Calculations on the gas-phase abstraction SiH(N(CH3)2)3 + NH2 → Si(N(CH3)2)3 + NH3 with ωB97X-D3(BJ) yield a length of the newly formed N–H bond in the second product of 1.01 angstrom, a BO_Mayer(N–H) of the new bond in product 2 of 1.00 and a q(N) (Hirshfeld, second product) of -0.33 e.